[optB86b-vdW on r²SCAN geometries] RuSi [Pm-3m], Mo migration by the vacancy mechanism, on Ru's site, paired with a vacancy of Ru (remark: not checked against measurements; an upper bound; activation energies built on it missed their lab check): 3D migration barrier = 3.33 eV, energy of the highest solute–vacancy exchange transition state above the lowest-energy solute–vacancy pair = 3.25 eV
[RPBE//rev-vdW-DF2] decomposition of surface-bound MoO2I2 to surface-bound MoO2I and I on Mo(321) with 7.2 coadsorbed CO per nm², simulation cell of 1.11 nm² in the surface plane (remark: the saddle has no imaginary mode on a rigid slab; the surface itself rearranges; the layer rearranges into a higher form than its reference, and a lower one may exist): transition-state energy relative to the gas-phase reactant = -2.02 eV, coverage-induced shift of the transition-state energy from its clean-surface value, both relative to the gas phase = 2.64 eV
[r²SCAN] amorphous Ga-Zn-O with Ga:Zn = 5:1, O atom (bonded to 3 Ga and 1 Zn; 2.40 Å from the defect) at an O vacancy (charge +2; the missing O was bonded to 2 Ga and 1 Zn; nearest metals Ga at 2.0 Å, Ga at 2.1 Å, Zn at 2.5 Å, Ga at 3.6 Å and Zn at 3.7 Å) (remark: such values missed their lab check; a learned potential made the glass): ¹⁷O quadrupolar coupling constant C_Q = -1.67 MHz, quadrupolar asymmetry = 0.29
[HSE] C-type Y2O3, H–Ge defect pair (H_i–Ge_Y), lowest-energy structure taken separately for each charge (remark: its two charges lie on unlike sites or axes; not checked against measurements): (+2/0) charge transition level above the VBM at -1.5% hydrostatic volume change = 3.386 eV, (+2/0) charge transition level above the VBM at +1.5% hydrostatic volume change = 3.191 eV, charge transition level ε(+2/0) relative to the VBM at -2% biaxial strain in the (001) plane, most favorable defect orientation = 3.368 eV, charge transition level ε(+2/0) relative to the VBM at +2% biaxial strain in the (001) plane, most favorable defect orientation = 3.114 eV, Fermi level above EV at which the stable charge state changes between +2 and 0, for the lowest-energy defect orientation at -1% strain under uniaxial stress along [110] = 3.300 eV, Fermi level above EV at which the stable charge state changes between +2 and 0, for the lowest-energy defect orientation at +1% strain under uniaxial stress along [110] = 3.261 eV
[HSE] alpha-Al2O3, Bi substitutional on Al, charge +1, spin 1/2, about C3 symmetry, nucleus: Al with 6 O at 1.82 to 2.00 Å, 3.43 Å from the atom with the most spin, mean of 3 alike: quadrupole coupling constant CQ(²⁷Al) = -4.66 MHz, η_EFG = 0.52, local spin population from Voronoi analysis = -0.001 electrons, integrated p spin density inside the atomic PAW sphere = -0.001 electrons
[r²SCAN] amorphous Ga-Zn-O with Ga:Zn = 1:2, O atom (bonded to 4 Zn; 3.81 Å from the defect) at interstitial H (charge +1; as a hydroxyl; nearest metals Zn at 2.3 Å, Zn at 2.5 Å, Ga at 2.6 Å, Zn at 2.8 Å and Zn at 2.9 Å) (remark: not checked against measurements; a learned potential made the glass; without the cell's charged background, about 0.2 eV higher per unit of positive charge; with the core hole its sign may differ): initial-state O 1s core-level binding energy shift relative to the O average in the defect-free film = 0.01 eV, initial-state ΔBE(O 1s) vs. the same atom without the defect = 0.11 eV
[RPBE] single Zn adatom on uncoated TiC(100) (remark: the same calculation in r2SCAN+rVV10 missed its lab check on barriers; the search for paths was incomplete): minimum activation energy for surface diffusion by hopping = 0.040 eV
[PBEsol on HSE06 geometries] w-AlN, Ti–Li defect pair (Ti_Al–Li_Al), charge +1, spin 1, about C1 symmetry, nucleus: Al with 4 N at 1.87 to 1.90 Å, 3.18 Å from the atom with the most spin (remark: the ground state is unsure; the isotropic part lacks core polarization): isotropic hyperfine parameter a for ²⁷Al = -9.58 MHz, b(²⁷Al) = (A∥ − A_iso)/2 = 0.43 MHz